We ran r²SCAN on MoRu4Al3 [I4/mmm, no. 139] and found that its lattice constant a is 4.258 Å, its lattice constant c is 12.04 Å, its density is 8.842 g/cm³, its mean distance to the nearest neighbour is 2.594 Å and its shortest distance between two atoms is 2.588 Å. When Ba3ScO [Pm-3m, no. 221] is calculated with r²SCAN, the lattice constant a is 5.594 Å, the density is 4.486 g/cm³, the mean distance to the nearest neighbour is 3.029 Å and the mean distance from Sc to its 12 nearest neighbours is 3.956 Å. We ran r²SCAN on Y substituting for Sr in SrCaAg2 [P4/mmm] (1 in 8) and found that its lattice constant a is 3.780 Å, its lattice constant c is 7.514 Å, its mean distance from the doped site to its 14 nearest neighbours is 3.437 Å and its change in volume per atom is -1.772 %. We ran r²SCAN on a tin-on-silicon substitution (Sn_{Si}) in orthorhombic ZnSiN2 (1 in every 8 substituted) and found that its lattice constant a is 5.314 Å, its lattice constant b is 6.308 Å, its lattice constant c is 5.080 Å, its mean distance from the doped site to its 4 nearest neighbours is 2.014 Å and its change in volume per atom is 3.571 %. When P substituting for O (3-fold site) in Mg2BiAsO6 [Cmcm] (8.33% P) is calculated with r²SCAN, the lattice constant a is 8.186 Å, the lattice constant b is 12.76 Å, the lattice constant c is 5.483 Å, the mean distance from the doped site to its nearest neighbour is 2.167 Å and the change in volume per atom is 8.820 %. When a ruthenium-on-rhodium substitution (Ru_{Rh}) in Rh2Pd [I4/mmm, no. 139] (1 in every 18 substituted) is calculated with r²SCAN, the lattice constant a is 2.713 Å, the lattice constant c is 11.51 Å, the mean distance from the doped site to its 12 nearest neighbours is 2.686 Å and the change in volume per atom is -0.054 %. When Sr substituting for La in LaLuO3 [Pnma] (1 in 8) is calculated with r²SCAN, the lattice constant a is 5.998 Å, the lattice constant b is 8.359 Å, the lattice constant c is 5.826 Å, the mean distance from the doped site to its 8 nearest neighbours is 2.752 Å and the change in volume per atom is -0.188 %. When PtPd2Au [C2/m, no. 12] is calculated with r²SCAN, the lattice constant a is 4.845 Å, the lattice constant b is 2.797 Å, the lattice constant c is 9.350 Å, the density is 16.09 g/cm³, the mean distance to the nearest neighbour is 2.784 Å and the β of the conventional cell is 99.92 °. When Rb2PoBr6 [I4/m, no. 87] is calculated with HSE06, the lattice constant a is 7.781 Å and the lattice constant c is 11.46 Å. When a mercury-on-indium substitution (Hg_{In}) in BaInCrF6 [P3m1, no. 156] (1 in every 6 substituted) is calculated with r²SCAN, the lattice constant a is 5.746 Å, the lattice constant c is 4.658 Å, the mean distance from the doped site to its 12 nearest neighbours is 2.889 Å and the change in volume per atom is -0.390 %. We ran r²SCAN on Pb3SnSe2Te2 [R3m, no. 160] and found that its lattice constant a is 4.466 Å and its lattice constant c is 43.74 Å. When a tin-on-gallium substitution (Sn_{Ga}) in Ca2Mg3Ga [R-3m, no. 166] (1 in every 4 substituted) is calculated with r²SCAN, the lattice constant a is 6.019 Å, the lattice constant c is 14.93 Å, the mean distance from the doped site to its 6 nearest neighbours is 3.100 Å and the change in volume per atom is 1.268 %. We ran r²SCAN on PtNi2Cu3 [Pm, no. 6] and found that its lattice constant a is 2.605 Å, its lattice constant b is 4.193 Å, its lattice constant c is 6.665 Å, its density is 11.70 g/cm³, its mean distance to the nearest neighbour is 2.480 Å and its mean distance from Ni to its 12 nearest neighbours is 2.548 Å. We ran r²SCAN on a gallium-on-nitrogen substitution (Ga_{N}) in pyrite PtN2 (1 in every 16 substituted) and found that its lattice constant a is 4.934 Å, its mean distance from the doped site to its nearest neighbour is 1.790 Å and its change in volume per atom is 6.687 %. When a thallium-on-aluminum substitution (Tl_{Al}) in SrInAlGe2 [P3m1, no. 156] (1 in every 9 substituted) is calculated with r²SCAN, the lattice constant a is 4.390 Å, the lattice constant c is 7.572 Å, the mean distance from the doped site to its 4 nearest neighbours is 2.876 Å and the change in volume per atom is 0.991 %. We ran HSE06 on a hafnium-on-vanadium substitution (Hf_{V}) in MnBiVO5 [P1, no. 1] (1 in every 4 substituted) and found that its lattice constant a is 5.353 Å, its lattice constant b is 7.101 Å, its lattice constant c is 7.101 Å, its mean distance from the doped site to its 4 nearest neighbours is 1.942 Å and its change in volume per atom is 2.006 %. When a vanadium-on-manganese substitution in TiTaMn4 [F-43m, no. 216] (1 in every 16 substituted) is calculated with r²SCAN (remark: doubtful: the cells may be in different spin or electronic states, so their differences needn't come from the stated change), the lattice constant a is 6.918 Å, the mean distance from the doped site to its 6 nearest neighbours is 2.413 Å and the change in volume per atom is 3.641 %. We ran r²SCAN on K2HgGeI6 [R3, no. 146] and found that its lattice constant a is 8.307 Å and its lattice constant c is 23.20 Å. When a germanium-on-aluminum substitution (Ge_{Al}) (site 5 of 6) in Al3N2P [Cm, no. 8] (1 in every 36 substituted) is calculated with r²SCAN, the lattice constant a is 12.47 Å, the lattice constant b is 3.346 Å, the lattice constant c is 7.991 Å, the mean distance from the doped site to its 2 nearest neighbours is 1.896 Å and the change in volume per atom is 0.491 %. We ran r²SCAN on Fe substituting for Co in SrCo2Ga3 [Cmcm] (1 in 8) (remark: doubtful: the cells may be in different spin or electronic states, so their differences needn't come from the stated change) and found that its lattice constant a is 10.24 Å, its lattice constant b is 8.147 Å, its lattice constant c is 4.986 Å, its mean distance from the doped site to its 8 nearest neighbours is 2.507 Å and its change in volume per atom is 3.282 %. When B2 NpAs is calculated with PBEsol, the lattice constant a is 3.439 Å. When an arsenic-on-selenium substitution (As_{Se}) (site 2 of 2) in LaLuCu2O2Se2 [P4mm, no. 99] (1 in every 8 substituted) is calculated with r²SCAN, the lattice constant a is 3.931 Å, the lattice constant c is 8.802 Å, the mean distance from the doped site to its 4 nearest neighbours is 2.407 Å and the change in volume per atom is 0.272 %. When Pb6S5Te [C2/m, no. 12] is calculated with HSE06, the lattice constant a is 7.415 Å, the lattice constant b is 12.92 Å, the lattice constant c is 7.431 Å, the density is 7.590 g/cm³, the mean distance to the nearest neighbour is 2.954 Å and the β of the conventional cell is 109.7 °. We ran r²SCAN on N substituting for C (site 1 of 4) in SnSi7C8 [C2] (1 in 24) and found that its lattice constant a is 9.908 Å, its lattice constant b is 4.436 Å, its lattice constant c is 8.846 Å, its mean distance from the doped site to its 4 nearest neighbours is 1.933 Å and its change in volume per atom is -0.528 %.